{"compound": "c-In2O3", "system": "gallium-for-indium substitution neighboring a magnesium-for-indium substitution, charge 0, spin 1/2, on the In site with 6 O at a mean 2.18 Å and the In site with 6 O at a mean 2.19 Å, about C1 symmetry, nucleus: O with 1 Mg at 2.09 Å and 3 In at 2.18 to 2.29 Å, 2.58 Å from the atom with the most spin", "method": "DD-PBE0 on HSE06 geometries", "remark": "a lower, rearranged state exists", "isotropic ¹⁷O hyperfine coupling a [MHz]": -25.7, "axial ¹⁷O hyperfine coupling b (A∥ = a + 2b) [MHz]": -24.8, "quadrupole coupling eQVzz/h of ¹⁷O [MHz]": 1.72, "net spin on the atom (in its Voronoi cell) [electrons]": 0.147}
{"compound": "beta-Ga2O3", "space_group": "C2/m", "system": "Ge on Ga's site next to interstitial O, charge 0, spin 1/2, on the Ga site with 4 O at a mean 1.84 Å, about C1 symmetry, nucleus: O with 1 Ge at 1.88 Å, 1 Ga at 1.99 Å and 1 O at 2.00 Å, part of the defect and with the most spin", "method": "PBEsol on HSE06 geometries", "remark": "this charge is never the stable one", "isotropic ¹⁷O hyperfine coupling a [MHz]": -84.0, "axial ¹⁷O hyperfine coupling b (A∥ = a + 2b) [MHz]": -85.1, "quadrupole coupling eQVzz/h of ¹⁷O [MHz]": -7.97, "net spin on the atom (in its Voronoi cell) [electrons]": 0.535}
{"compound": "monoclinic HfO2", "system": "sulfur-for-oxygen substitution neighboring hydrogen in an interstitial position, charge 0, spin 1/2, on the O site with 3 Hf at a mean 2.08 Å, about C1 symmetry, nucleus: O with 4 Hf at 2.14 to 2.28 Å, 4.58 Å from the atom with the most spin", "method": "PBEsol on HSE06 geometries", "remark": "this charge is never the stable one", "isotropic ¹⁷O hyperfine coupling a [MHz]": -12.1, "axial ¹⁷O hyperfine coupling b (A∥ = a + 2b) [MHz]": -2.27, "quadrupole coupling eQVzz/h of ¹⁷O [MHz]": -0.82, "net spin on the atom (in its Voronoi cell) [electrons]": 0.021}
{"compound": "α-Al2O3", "system": "gallium-for-aluminum substitution neighboring a silicon-for-aluminum substitution, charge 0, spin 1/2, about C3 symmetry, nucleus: O with 3 Al at 1.81 to 1.91 Å and 1 Ga at 1.96 Å, 1.96 Å from the atom with the most spin, mean of 3 alike", "method": "r2SCAN on HSE06 geometries", "remark": "this charge is never the stable one; in a test radical the isotropic part was over 25% off the all-electron value", "isotropic ¹⁷O hyperfine coupling a [MHz]": -169, "axial ¹⁷O hyperfine coupling b (A∥ = a + 2b) [MHz]": -17.4}